We ran GGA-PBEsol on neutral interstitial Li in Y6VO12 (R-3, no. 148) (cell size N_atoms = 38) and found that its density of states N(E) averaged over approximately EF ± 0.4 eV is 0.455 states/eV per atom, its DOS spin polarization near EF is -9.28 %, its total spin magnetic moment of the cell is 0.826 Bohr magnetons and its largest local spin magnetic moment μ_spin is 0.082 Bohr magnetons.
We ran HSE on Ti substituting for Ta (site 3 of 3) in Ta5NbN3 (R3) (1 in 20) and found that its density of states N(E) averaged over approximately EF ± 0.4 eV is 0.338 states/eV per atom.
We ran BEEF-vdW on Cd substituting for In (next to 3 Cu, 3 In and 8 Ni) in Ni5Cu3In4 (P3m1) (1 in 12) and found that its density of states N(E) averaged over approximately EF ± 0.4 eV is 0.547 states/eV per atom.
When In6P2As3Sb (P3m1, no. 156) is calculated with r²SCAN-L, the density of states N(E) averaged over approximately EF ± 0.4 eV is 0.471 states/eV per atom.
When V substituting for W in TaW2Mo5 (I4/mmm) (1 in 8) is calculated with GGA-PBEsol, the density of states N(E) averaged over approximately EF ± 0.4 eV is 0.484 states/eV per atom.
We ran GGA-PBEsol on TaMnNiRh5 (Pmmm, no. 47) and found that its density of states N(E) averaged over approximately EF ± 0.4 eV is 0.958 states/eV per atom, its DOS spin polarization near EF is 24.48 %, its largest local spin magnetic moment μ_spin is 3.188 Bohr magnetons and its mixing enthalpy with respect to P4/mmm TaMnRh6 and P4/mmm TaMnNi6 is 7.165 meV per atom.
When Sb on the Te site (site 3 of 4) in TaMo3S4Te4 (Pm, no. 6) (site fraction 1/8) is calculated with vdW-DF2, the density of states N(E) averaged over approximately EF ± 0.4 eV is 0.324 states/eV per atom.
When a neutral Ba interstitial in Ba2Sr7 (P-3m1) (36-atom cell) is calculated with r²SCAN+rVV10, the density of states N(E) averaged over approximately EF ± 0.4 eV is 1.378 states/eV per atom.
When a neutral Ar interstitial in ScRu2P2 (I4/mmm) (25-atom cell) is calculated with OFR2, the density of states N(E) averaged over approximately EF ± 0.4 eV is 0.372 states/eV per atom.
We ran GGA-PBEsol on MoPd5Ag2 (I4/mmm, no. 139) (remark: doubtful: it relaxed to a cell whose proportions differ from the given one's by over 8%) and found that its density of states N(E) averaged over approximately EF ± 0.4 eV is 0.746 states/eV per atom.
We ran HISS on a neutral Ti vacancy (site 2 of 3) in ZrTi5C6 (P4/mmm, no. 123) (cell size N_atoms = 48) and found that its density of states N(E) averaged over approximately EF ± 0.4 eV is 0.118 states/eV per atom.
When a neutral Ni vacancy (site 4 of 4) in MnFePt2Ni4 (Pmm2, no. 25) (cell size N_atoms = 32) is calculated with r²SCAN, the density of states N(E) averaged over approximately EF ± 0.4 eV is 0.553 states/eV per atom, the DOS spin polarization near EF is -37.53 %, the total spin magnetic moment of the cell is 41.88 Bohr magnetons and the largest local spin magnetic moment μ_spin is 3.914 Bohr magnetons.
When CoPdZn6 (P4/mmm, no. 123) is calculated with HSE, the density of states N(E) averaged over approximately EF ± 0.4 eV is 0.341 states/eV per atom.
When substitutional Ba in bcc niobium (3.12% Ba doping) is calculated with WC, the density of states N(E) averaged over approximately EF ± 0.4 eV is 1.382 states/eV per atom.
We ran HSE06+D3(BJ) on Zr on the Y site in YSnSe2O (Cmme, no. 67) (site fraction 1/6) and found that its density of states N(E) averaged over approximately EF ± 0.4 eV is 0.118 states/eV per atom.
We ran MS-B86bl on Ga on the Ir site in A15 Nb3Ir (6.25% Ga doping) and found that its density of states N(E) averaged over approximately EF ± 0.4 eV is 0.713 states/eV per atom.